Calculated properties

Calculations on cubic chromium nitride with r²SCAN+rVV10 (remark: not the ground state) yield a magnetization M of 1.47 μ_B/atom.

Calculations on Co3RhTe4Br4 (R3m) with rVV10 yield an atomic volume of 24.6 Å³ per atom.

Calculations on the (010) surface plane of BeZn2S3 (Imm2) (d_slab = 21.9 Å) with r²SCAN yield an ionisation energy of 6.26 eV.

Calculations on YIn3Te4 (R-3m) with MGGAC yield an electronic DOS in a window of about ±0.4 eV centered on the Fermi energy of 0.241 states/eV per atom.